Calculated properties

crystal	symmetry	method	result
CaMgSi2N4	I-4	SevenNet-0 (machine-learned potential)	elastic stiffness constant C44 104.6 GPa; Poisson's ratio νH in the Hill approximation 0.306; isotropic aggregate VP 8.425 km s⁻¹; shear sound speed (polycrystalline) 4.455 km s⁻¹; Debye temperature from elastic constants 655.0 K
rhombohedral Mg3Y2O6	R3m, no. 160	MACE-MPA-0+D3(BJ) (machine-learned potential)	elastic stiffness constant C44 46.50 GPa; Poisson's ratio νH in the Hill approximation 0.311; isotropic aggregate VP 6.429 km s⁻¹; shear sound speed (polycrystalline) 3.370 km s⁻¹; Debye temperature from elastic constants 468.0 K
tetragonal Al2AgCu5	P4/mmm, no. 123	PET-OMat-S (machine-learned potential)	elastic stiffness constant C44 77.64 GPa; Poisson's ratio νH in the Hill approximation 0.380; isotropic aggregate VP 4.663 km s⁻¹; shear sound speed (polycrystalline) 2.052 km s⁻¹; Debye temperature from elastic constants 291.9 K
hexagonal NbNi6Ge	P-6m2, no. 187	SevenNet-l3i5 (machine-learned potential)	elastic stiffness constant C44 43.61 GPa; Poisson's ratio νH in the Hill approximation 0.374; isotropic aggregate VP 5.547 km s⁻¹; shear sound speed (polycrystalline) 2.484 km s⁻¹; Debye temperature from elastic constants 365.0 K
tetragonal KLi2VO4	I-42m, no. 121	SevenNet-l3i5 (machine-learned potential)	elastic stiffness constant C44 27.40 GPa; Poisson's ratio νH in the Hill approximation 0.276; isotropic aggregate VP 5.720 km s⁻¹; shear sound speed (polycrystalline) 3.180 km s⁻¹; Debye temperature from elastic constants 446.1 K
trigonal WPtS3Te	P3m1, no. 156	rVV10	elastic stiffness constant C44 12.53 GPa; Poisson's ratio νH in the Hill approximation 0.268
rhombohedral YZr3Al8	R3m, no. 160	MACE-MPA-0 (machine-learned potential)	elastic stiffness constant C44 77.33 GPa; Poisson's ratio νH in the Hill approximation 0.236; isotropic aggregate VP 7.155 km s⁻¹; shear sound speed (polycrystalline) 4.206 km s⁻¹; Debye temperature from elastic constants 527.2 K
rhombohedral Ga8PAs6Sb	R3m, no. 160	PET-OMat-S (machine-learned potential)	elastic stiffness constant C44 33.04 GPa; Poisson's ratio νH in the Hill approximation 0.237; empirically estimated Vickers hardness 5.564 GPa; isotropic aggregate VP 4.636 km s⁻¹; shear sound speed (polycrystalline) 2.720 km s⁻¹; Debye temperature from elastic constants 310.5 K
rhombohedral MgHgSeTe	R3m, no. 160	PET-OMAD-S (machine-learned potential)	elastic stiffness constant C44 9.18 GPa; Poisson's ratio νH in the Hill approximation 0.381; isotropic aggregate VP 3.049 km s⁻¹; shear sound speed (polycrystalline) 1.339 km s⁻¹; Debye temperature from elastic constants 144.0 K
V6WPt	I4/mmm	MACE-MPA-0 (machine-learned potential)	elastic stiffness constant C44 75.34 GPa; Poisson's ratio νH in the Hill approximation 0.351; isotropic aggregate VP 5.816 km s⁻¹; shear sound speed (polycrystalline) 2.789 km s⁻¹; Debye temperature from elastic constants 387.6 K
rhombohedral CaMgSe2	R-3m, no. 166	PET-OMat-S+D3(BJ) (machine-learned potential)	elastic stiffness constant C44 41.60 GPa; Poisson's ratio νH in the Hill approximation 0.237; isotropic aggregate VP 5.107 km s⁻¹; shear sound speed (polycrystalline) 2.997 km s⁻¹; Debye temperature from elastic constants 350.2 K
rhombohedral VFe4AlPb2	R-3m, no. 166	PET-OMat-S (machine-learned potential)	elastic stiffness constant C44 35.47 GPa; Poisson's ratio νH in the Hill approximation 0.362; isotropic aggregate VP 4.206 km s⁻¹; shear sound speed (polycrystalline) 1.956 km s⁻¹; Debye temperature from elastic constants 271.2 K
trigonal SrHgAsH	P3m1, no. 156	MACE-MPA-0+D3(BJ) (machine-learned potential)	elastic stiffness constant C44 34.68 GPa; Poisson's ratio νH in the Hill approximation 0.269; isotropic aggregate VP 3.461 km s⁻¹; shear sound speed (polycrystalline) 1.944 km s⁻¹; Debye temperature from elastic constants 234.2 K
hexagonal Re3SnGe2	P6/mmm, no. 191	SevenNet-l3i5 (machine-learned potential)	elastic stiffness constant C44 8.37 GPa; Poisson's ratio νH in the Hill approximation 0.435; isotropic aggregate VP 3.873 km s⁻¹; shear sound speed (polycrystalline) 1.311 km s⁻¹; Debye temperature from elastic constants 167.7 K
trigonal ZnHg2SeTe2	P3m1, no. 156	DFT-LDA	elastic stiffness constant C44 15.54 GPa; Poisson's ratio νH in the Hill approximation 0.349; isotropic aggregate VP 3.174 km s⁻¹; shear sound speed (polycrystalline) 1.528 km s⁻¹; Debye temperature from elastic constants 165.0 K
cubic TaWCr2	Fm-3m, no. 225	r²SCAN	elastic stiffness constant C44 82.19 GPa; Poisson's ratio νH in the Hill approximation 0.324; isotropic aggregate VP 5.471 km s⁻¹; shear sound speed (polycrystalline) 2.791 km s⁻¹; Debye temperature from elastic constants 385.4 K
rhombohedral YZrSb2	R-3m, no. 166	PET-OMAD-S (machine-learned potential)	elastic stiffness constant C44 70.00 GPa; Poisson's ratio νH in the Hill approximation 0.302; isotropic aggregate VP 4.444 km s⁻¹; shear sound speed (polycrystalline) 2.368 km s⁻¹; Debye temperature from elastic constants 265.9 K
rhombohedral SrPdNiZn	R3m, no. 160	MACE-MPA-0 (machine-learned potential)	elastic stiffness constant C44 7.15 GPa; Poisson's ratio νH in the Hill approximation 0.352
In4GaPAs4	R3m	PET-OMat-S (machine-learned potential)	elastic stiffness constant C44 24.88 GPa; Poisson's ratio νH in the Hill approximation 0.274; empirically estimated Vickers hardness 4.219 GPa; isotropic aggregate VP 4.181 km s⁻¹; shear sound speed (polycrystalline) 2.334 km s⁻¹; Debye temperature from elastic constants 255.3 K
hexagonal HfPdIn	P63/mmc, no. 194	MACE-MPA-0 (machine-learned potential)	elastic stiffness constant C44 38.21 GPa; Poisson's ratio νH in the Hill approximation 0.342; isotropic aggregate VP 4.063 km s⁻¹; shear sound speed (polycrystalline) 1.992 km s⁻¹; Debye temperature from elastic constants 249.4 K
V2MoCu	P4/nmm	MACE-MPA-0 (machine-learned potential)	elastic stiffness constant C44 32.19 GPa; Poisson's ratio νH in the Hill approximation 0.379; isotropic aggregate VP 5.874 km s⁻¹; shear sound speed (polycrystalline) 2.595 km s⁻¹; Debye temperature from elastic constants 363.2 K
rhombohedral Ge3Sn2Se4Te	R3m, no. 160	PET-OMAD-S (machine-learned potential)	elastic stiffness constant C44 23.98 GPa; Poisson's ratio νH in the Hill approximation 0.304; isotropic aggregate VP 3.294 km s⁻¹; shear sound speed (polycrystalline) 1.747 km s⁻¹; Debye temperature from elastic constants 200.3 K
tetragonal RbLiCdTe2	I-4m2, no. 119	PET-MAD-S 1.6+D3(BJ) (machine-learned potential)	elastic stiffness constant C44 7.88 GPa; Poisson's ratio νH in the Hill approximation 0.292; isotropic aggregate VP 2.641 km s⁻¹; shear sound speed (polycrystalline) 1.433 km s⁻¹; Debye temperature from elastic constants 150.9 K
trigonal Ti2Zr3WC3	P3m1, no. 156	PET-OMAD-S (machine-learned potential)	elastic stiffness constant C44 30.70 GPa; Poisson's ratio νH in the Hill approximation 0.321; isotropic aggregate VP 5.384 km s⁻¹; shear sound speed (polycrystalline) 2.766 km s⁻¹; Debye temperature from elastic constants 377.2 K
Cd3Zn4Se7	R3m	PET-OMat-S (machine-learned potential)	elastic stiffness constant C44 18.04 GPa; Poisson's ratio νH in the Hill approximation 0.316; isotropic aggregate VP 3.832 km s⁻¹; shear sound speed (polycrystalline) 1.986 km s⁻¹; Debye temperature from elastic constants 222.8 K
rhombohedral InZnAsO	R-3m, no. 166	SevenNet-0 (machine-learned potential)	elastic stiffness constant C44 8.77 GPa; Poisson's ratio νH in the Hill approximation 0.451; isotropic aggregate VP 3.826 km s⁻¹; shear sound speed (polycrystalline) 1.139 km s⁻¹; Debye temperature from elastic constants 148.7 K
Hg2Zn4Se3Te3	P3m1	GGA-PBEsol	elastic stiffness constant C44 17.95 GPa; Poisson's ratio νH in the Hill approximation 0.329; isotropic aggregate VP 3.459 km s⁻¹; shear sound speed (polycrystalline) 1.747 km s⁻¹; Debye temperature from elastic constants 193.9 K
tetragonal In2SbTe	P4/mmm, no. 123	PET-OMAD-S (machine-learned potential)	elastic stiffness constant C44 16.05 GPa; Poisson's ratio νH in the Hill approximation 0.309; isotropic aggregate VP 3.312 km s⁻¹; shear sound speed (polycrystalline) 1.742 km s⁻¹; Debye temperature from elastic constants 190.7 K
tetragonal Sc3S4	I4/mmm, no. 139	PET-MAD-S 1.6 (machine-learned potential)	elastic stiffness constant C44 47.16 GPa; Poisson's ratio νH in the Hill approximation 0.210; isotropic aggregate VP 7.106 km s⁻¹; shear sound speed (polycrystalline) 4.306 km s⁻¹; Debye temperature from elastic constants 523.1 K
Bi2CrAlO6	R3	GGA-PBEsol	elastic stiffness constant C44 78.00 GPa; largest on-site spin moment 2.444 μB; Poisson's ratio νH in the Hill approximation 0.276; isotropic aggregate VP 5.287 km s⁻¹; shear sound speed (polycrystalline) 2.939 km s⁻¹; Debye temperature from elastic constants 433.9 K
trigonal Cd4S3Te	P3m1, no. 156	Stillinger-Weber (force field)	elastic stiffness constant C44 30.94 GPa; Poisson's ratio νH in the Hill approximation 0.255; isotropic aggregate VP 4.389 km s⁻¹; shear sound speed (polycrystalline) 2.517 km s⁻¹; Debye temperature from elastic constants 277.9 K
rhombohedral In5Ga2P3Sb4	R3m, no. 160	GGA-PBEsol	elastic stiffness constant C44 22.08 GPa; Poisson's ratio νH in the Hill approximation 0.304; empirically estimated Vickers hardness 3.444 GPa; isotropic aggregate VP 3.911 km s⁻¹; shear sound speed (polycrystalline) 2.075 km s⁻¹; Debye temperature from elastic constants 224.8 K